* NaLiAl2O4 (C2/m), neutral O vacancy (6-fold site), 32-atom cell, from the pure elements: DFT (PBEsol) formation energy 6.86 eV
* NiPtTe2 (R3m, #160), Ni_Pt^{0}, in-plane strain: +1.5% biaxial, plane: (0001), cell size: 28 atoms, μi = μi(pure element): MACE-MPA-0 (machine-learned potential) (remark: doubtful: it includes the strain energy of another functional's geometry) formation energy 0.36 eV
* MoW3Se4Te4 (P3m1, #156), V_W^{0} (next to 6 Se), relative to the pure elements, supercell of 36 atoms: optB88-vdW (remark: doubtful: it includes the strain energy of another functional's geometry) formation energy 4.07 eV
* ordered Sn0.25Si0.75O2 (C2/m, #12), V_Si^{0} (site 2 of 2), relative to the pure elements, supercell of 48 atoms: r2SCAN+D3(BJ) formation energy 14.94 eV
* ordered Ge0.5Si2.5N4 (R-3m, #166), Ge_Si^{0} (4-fold site), relative to the pure elements, supercell of 28 atoms: DFT (PBEsol) formation energy 2.03 eV
* ordered Mg0.5Zn0.5O (P-4m2, #115), Mg_Zn^{0}, relative to the pure elements, supercell of 32 atoms: PBEsol+D3(BJ) (remark: doubtful: it includes the strain energy of another functional's geometry) formation energy -2.46 eV
* L10 PdPt (P4/mmm), neutral Pd vacancy, 32-atom cell, Pt-rich: DFT (PBEsol) formation energy 1.14 eV
* HfSe2, V_Hf^{0} in a sheet, 36-site supercell, μ_Hf at the Hf-rich limit: DFT-LDA (remark: doubtful: it includes the strain energy of another functional's geometry) formation energy 7.19 eV
* TaWMoS6, neutral S vacancy (next to 1 Mo and 2 Ta) in a sheet, 27-atom cell, from the pure elements: DFT (PBEsol) formation energy 3.14 eV
* Pd2Si (Pnma, #62), Pd_Si^{0}, 24-site supercell, μ_Pd at the Pd-rich limit: DFT (PBE) (remark: doubtful: it includes the strain energy of another functional's geometry) formation energy 0.59 eV
* ordered Cd0.25Zn0.75O (P3m1, #156), V_Cd^{0}, relative to the pure elements, supercell of 32 atoms: MACE-MPA-0 (machine-learned potential) formation energy 3.68 eV
* trigonal Te, V_Te^{0}, relative to the pure elements, supercell of 27 atoms: r2SCAN+D3(BJ) (remark: doubtful) formation energy 1.26 eV [experiment: Te (P3121): vacancy formation energy 0.8 eV (single crystal, approximate, from quenched-in acceptor concentration attributed to vacancies, quenching)]
* Sn2Cu5Ag (Pmm2, #25), V_Sn^{0} (site 1 of 2), relative to the pure elements, supercell of 32 atoms: DFT (r2SCAN) formation energy 1.43 eV
* LaIrSi3 (I4mm), neutral La interstitial, 25-atom cell, from the pure elements: DFT (r2SCAN) (remark: doubtful: it includes the strain energy of another functional's geometry) formation energy 6.84 eV
* Sn3Si5C4Ge4 (P3m1), neutral C vacancy (site 1 of 4), 48-atom cell, from the pure elements: DFT-LDA (remark: doubtful: it includes the strain energy of another functional's geometry) formation energy 0.27 eV
* B2NP (R3m), neutral N vacancy, 28-atom cell, from the pure elements: DFT (PBEsol) (remark: doubtful: it includes the strain energy of another functional's geometry) formation energy 1.90 eV
* ordered Ge1.5Si1.5N4 (Imm2, #44), V_Ge^{0} (4-fold site), relative to the pure elements, supercell of 28 atoms: DFT (PBEsol) (remark: doubtful: it includes the strain energy of another functional's geometry) formation energy 8.05 eV
* Ni6FeOs (C2/m, #12), V_Ni^{0} (next to 2 Fe, 8 Ni and 2 Os), relative to the pure elements, supercell of 32 atoms: DFT (PBE) formation energy 1.55 eV
* sylvanite (AgAuTe4), Ag_Au^{0}, relative to the pure elements, supercell of 24 atoms: SevenNet-l3i5 (machine-learned potential) formation energy 0.26 eV
* AlScPAs (Pmn21, #31), Al_i^{0}, relative to the pure elements, supercell of 32 atoms: PET-OMAD-S (machine-learned potential) formation energy -0.23 eV
* Ti3NbCo8 (P-4m2), neutral Ti vacancy (next to 12 Co and 4 Ti), 24-atom cell, from the pure elements: DFT (PBEsol) formation energy 3.15 eV
* Pt2Si (I4/mmm), neutral Si interstitial, 24-atom cell, Si-rich: PET-OMat-S (machine-learned potential) formation energy 2.11 eV
* HfTa3C4 (R-3m), neutral Hf-on-Ta antisite (site 1 of 2), 32-atom cell, from the pure elements: PET-OMAD-S (machine-learned potential) formation energy -0.78 eV
* 1T-PtSe2 (P-3m1, #164), H_i^{0}, 27-site supercell, μ_Pt at the Pt-rich limit: SevenNet-0 (machine-learned potential) (remark: doubtful: it includes the strain energy of another functional's geometry) formation energy 1.00 eV